DFT results

With DFT-r2SCAN, we obtain for a Ga atom (bonded to 4 O; 2.49 Å from the defect) at interstitial H (charge -1; as a hydroxyl; nearest metals Zn at 2.3 Å, Ga at 2.3 Å, Ga at 2.5 Å, Ga at 2.6 Å and Zn at 2.9 Å) in a-InGaZnO₄ (remark: such values missed their lab check; a learned potential made the glass; it may ionize in a larger cell; metals trap two of the electrons, and in HSE06 such forms are almost never as stable as charge +1; the sign means little, as η is near 1) a quadrupole coupling C_Q of ⁷¹Ga of 19.8 MHz and a field-gradient asymmetry η of 0.90. Calculations on a Ga atom (bonded to 4 O at 1.80 to 1.89 Å) (the higher in coupling of 2 such) in amorphous multicomponent oxide with In, Ga and Zn cations in a mole ratio of 2:3:1 (defect-free, quenched sample 1) with DFT-r2SCAN (remark: such values missed their lab check; a learned potential made the glass; the sign means little, as η is near 1) yield a quadrupole coupling C_Q of ⁷¹Ga of 16.2 MHz and a field-gradient asymmetry η of 0.93. With DFT-r2SCAN, we obtain for a Ga atom (bonded to 5 O at 1.87 to 2.15 Å) in amorphous multicomponent oxide with In, Ga and Zn cations in a mole ratio of 1:4:1 (defect-free, quenched sample 1) (remark: such values missed their lab check; a learned potential made the glass) a quadrupole coupling C_Q of ⁷¹Ga of 14.7 MHz and a field-gradient asymmetry η of 0.66. Calculations on a Ga atom (bonded to 4 O; 2.59 Å from the defect) at interstitial H (charge -1; as a hydroxyl; nearest metals Ga at 2.4 Å, Ga at 2.5 Å, Ga at 2.5 Å, Ga at 2.6 Å and Ga at 2.7 Å) in a-Ga₂O₃ with DFT-r2SCAN (remark: such values missed their lab check; a learned potential made the glass; metals trap two of the electrons, and in HSE06 such forms are almost never as stable as charge +1; includes a lasting rearrangement of the glass) yield a quadrupole coupling C_Q of ⁷¹Ga of 19.8 MHz and a field-gradient asymmetry η of 0.32.